At the r2SCAN+U level, CrTaO4 (Imma) shows a total magnetic moment per atom of 0.00 μB per atom.

At the HSE06+D3 level, MoS2 (P63/mmc) shows a calculated minimum vertical gap between the valence and conduction bands of 2.31 eV, a ρ of 5.29 g/cc and an energy relative to competing phases of 8 meV per atom. As measured, it has a density of 5.024 g/cm³.

At the Boltzmann equation in PET-MAD, on a structure that the potential relaxed and DFT didn't level, RbWSbO6 (Ima2) (temperature: 300) shows a relative weight of the Wigner coherence term in κ_lat at 300 K (BTE with an ML interatomic potential) of 19.00 %, a relative weight of the four-phonon channel in the scattering of phonons that carry heat, from MLIP-based Boltzmann transport at 300 K of 9.0 %, a phonon MFP at 50% of cumulative κL at 300 K from the Boltzmann transport equation with an MLIP of 3.7 nm, a κ_lat (a axis, 300 K, MLIP-BTE) of 2.57 W/m-K, a b-axis lattice thermal conductivity at 300 K (machine-learned interatomic potential, phonon BTE) of 2.05 W/m-K and a lattice thermal conductivity along the c axis at 300 K (BTE, MLIP) of 1.93 W/m-K.

At the r2SCAN+U level, Li6Mg3CrGe2O12 (Pm) shows a shear modulus of elasticity of 44 GPa and a Young's modulus of 114 GPa.

At the r2SCAN+D4 level, La2HPO2 (Imm2) shows a V/N of 17.4 Å³ per atom.

According to DD-r2SCANH with spin-orbit coupling, β-Lu2Si2O7 has a DD-r2SCANH minimum direct gap minus fundamental gap of 0.00 eV.

According to r²SCAN, ZrRuRhAl (P4/nmm) has a V/N of 15.4 Å³ per atom.

According to r2SCAN+U+rVV10, Cs2MnZrNb2O6F6 (C2/m) has a V/N of 16.8 Å³ per atom.

According to r2SCAN+rVV10, the (001) facet of In5Pb2Te2 (P4/nmm) has a surface energy of 0.34 J/m².

According to r²SCAN, CaLa2Ta2N6 (I4/mmm) has a ρ of 7.79 g/cc, an energy relative to competing phases of 14 meV per atom and a cohesive energy (E_coh) of 6.50 eV per atom.

According to r²SCAN, Be6SiO8 (P-42m) (temperature: 300) has a r2SCAN BTE lattice thermal conductivity along c at 300 K of 107.70 W/m-K.

According to r²SCAN, YScO3 (Pnma) has a shear modulus of elasticity of 89 GPa and a Young's modulus of 230 GPa.